C on an interstitial site of the asymmetric 48.9° Σ51 grain boundary (1 4̄ 0)/(1̄0 2̄ 7) in bcc Mo, site ranked 64 of 123 from the most stable by a learned potential, 0.81 solute atoms per nm² by r2SCAN + Landauer transport (remark: this method missed its lab check on pure metals' clean boundaries) → solute-induced increase in specific grain boundary resistance 0.045 fΩ m², resistance–area product (RA) 1.06 fΩ m², mean probability of electron backscattering into the (1 4̄ 0) grain for incidence from that grain 57.4 %, mean probability of electron backscattering into the (1̄0 2̄ 7) grain for incidence from that grain 55.3 %, Landauer–Büttiker conductance per unit area 0.5295 ×10¹⁵ S/m²
Ru(0001) with a quarter monolayer of atomic oxygen adsorbed at hcp hollows in a (2×2) arrangement, surface O atom (bonded to 3 Ru, and to Zr of the adsorbate; 0.1 Å above the adsorbate-free surface's top heavy atom) beside intact adsorbed ZrCp(NMe2)3, coverage 0.99 per nm² by PBEsol ΔSCF on r2SCAN+rVV10 geometries (remark: its lab check passed, but had no case like this) → O 1s core-level binding energy relative to EF (calibrated against one experimental peak) 530.90 eV
gas-phase reaction [GeF2]2 → 2 GeF2 by a collision-limit estimate on ωB97M-V//PBE0-D3(BJ) (remark: not checked against measurements) → log10 of an upper bound on the high-pressure rate constant in s⁻¹ at 200 °C 7.7, log10 of an upper bound on the high-pressure rate constant in s⁻¹ at 300 °C 9.5, log10 of an upper bound on the high-pressure rate constant in s⁻¹ at 400 °C 10.7
rutile TiO2 with 2 Y for Ti and 2 interstitial H in 8 formula units, lowest arrangement found, stress-free, space group Ima2, the ideal rutile cell's axes a ≤ b by DFT (LDA) (remark: not checked against measurements; undoped rutile TiO2 comes out much too soft; includes local shifts around the defects) → mean polar off-centring of titanium along the a axis 0.028 Å, average polar displacement of Ti along b 0.028 Å, site-averaged Ti polar displacement δc 0.000 Å, point-charge polarization with formal ionic charges 4.4 μC/cm²
aqueous conversion of [TaO(OH)₃(H₂O)₂] and C₂H₄O₃ into [Ta(C₂H₂O₃)(OH)₃(H₂O)] with elimination of 2 H₂O, ligand, in any protonation state: glycolate by r2SCAN-D4/SMD//B3LYP-D4 with 12 explicit outer waters (remark: not checked against measurements, and ωB97M-V/SMD's mean absolute error on binding constants is 1.8 log units) → log K at 25 °C 6.7
isolated neutral Sc–Os atom pair, lowest electronic state found, head-on collision, by centre-of-mass energy by scalar-relativistic PBE0 (remark: not checked against measurements; lacks spin-orbit coupling, which matters here) → r_min(E = 1 eV) 1.593 Å, r_min(E = 3 eV) 1.539 Å, r_min(E = 10 eV) 1.426 Å, r_min(E = 30 eV) 1.269 Å, r_min(E = 100 eV) 1.051 Å
clean Si(100)-p(2×2) with buckled dimers, surface Si atom (bonded to 3 Si, and to C of the adsorbate; 0.3 Å below the adsorbate-free surface's top heavy atom) beside intact adsorbed acetylacetone (enol), coverage 0.85 per nm² by r2SCAN on r2SCAN+rVV10 geometries (remark: at best metastable, as a reacted form is lower) → net Bader charge of the silicon atom in the ground state 0.70 e, Bader charge of Si with the core hole (hole charge included) -0.83 e
Cl2 adsorbed on α-cristobalite SiO2(101) with 4.9 single silanols per nm², coverage 0.61 per nm², intact by rev-vdW-DF2//r2SCAN+rVV10 (remark: the same calculation in r2SCAN+rVV10 missed its lab check) → adsorption energy (negative if bound) -0.32 eV